According to r2SCAN, GeSiC3 (#166) (remark: doubtful: it includes the strain energy of another functional's geometry) has a ΔEf of 0.40 eV atom⁻¹. At the r2SCAN+D3(BJ) level, Pb2SrBr5Cl (#8) (remark: doubtful: it includes the strain energy of another functional's geometry) shows a ΔEf of -1.73 eV atom⁻¹. At the HSE06 level, ZrAgKF6 (#149) shows a ΔEf of -3.14 eV atom⁻¹. According to r2SCAN, Al2Ag3Cd3 (#189) has a ΔEf of 0.09 eV atom⁻¹. At the r2SCAN level, Pd2NiO4 (#65) shows a ΔEf of -0.51 eV atom⁻¹. According to r2SCAN, Ga3InP3Sb (#160) has a ΔEf of -0.35 eV atom⁻¹. According to PBEsol+D3, Al2PSb (#8) (remark: doubtful: it includes the strain energy of another functional's geometry) has a ΔEf of -0.30 eV atom⁻¹. According to PBEsol, WSe4 (#124) has a ΔEf of -0.20 eV atom⁻¹. According to r2SCAN+D3(BJ), Sr2Ca2IBr7 (Cm) has a ΔEf of -2.48 eV atom⁻¹. According to r2SCAN, Nb4Ta4VHf (#2) has a ΔEf of 0.05 eV atom⁻¹. At the PET-MAD-S 1.6 (machine-learned potential) level, HgP2 (#98) shows a ΔEf of 0.04 eV atom⁻¹. At the MS1 level, WTi6O12 (#148) shows a ΔEf of -2.84 eV atom⁻¹. At the r2SCAN level, TaVAl (Imma) shows a ΔEf of -0.25 eV atom⁻¹. According to rev-vdW-DF2, GaInGe2O7 (#74) (remark: doubtful: it includes the strain energy of another functional's geometry) has a ΔEf of -1.72 eV atom⁻¹. At the MACE-MPA-0 (machine-learned potential) level, BiPtBaO6 (#149) shows a ΔEf of -1.38 eV atom⁻¹. At the HSE06 level, In7P5As2 (R3m) (remark: doubtful: it includes the strain energy of another functional's geometry) shows a ΔEf of -0.33 eV atom⁻¹. At the PET-OMat-S (machine-learned potential) level, Ca2Sr2As2S (#139) shows a ΔEf of -1.29 eV atom⁻¹. At the r2SCAN level, Ga3RhBa (#107) shows a ΔEf of -0.54 eV atom⁻¹. At the HSE06 level, Y3CuSi2Al3 (#189) shows a ΔEf of -0.71 eV atom⁻¹. According to optB88-vdW, Pb7Se5Te2 (#166) (remark: doubtful: it includes the strain energy of another functional's geometry) has a ΔEf of -0.55 eV atom⁻¹. According to r2SCAN+D3(BJ), SrCdAsI (R-3m) has a ΔEf of -1.31 eV atom⁻¹. At the PET-OMat-S (machine-learned potential) level, Pd2Fe2Cr (#139) shows a ΔEf of 0.04 eV atom⁻¹. At the r2SCAN level, Ba2ICl3 (#8) (remark: doubtful: it includes the strain energy of another functional's geometry) shows a ΔEf of -2.70 eV atom⁻¹. At the PBEsol level, Bi2Sc4AsTe (#65) shows a ΔEf of -1.02 eV atom⁻¹.